Computed values

crystal	symmetry	case	theory	remark	result
BaMnZnSe3	Cmcm	-	r²SCAN	not the ground state	a 4.130 Å; cell length b 14.06 Å; c-axis lattice parameter 10.38 Å
CsKCdPb	Ama2	arsenic replacing lead, 1 in every 8 substituted	r²SCAN	-	a 6.678 Å; cell length b 8.952 Å; c-axis lattice parameter 11.46 Å; doped-site bond distance d_avg, averaged over the 2 nearest neighbours 2.654 Å; change in average atomic volume -2.242 %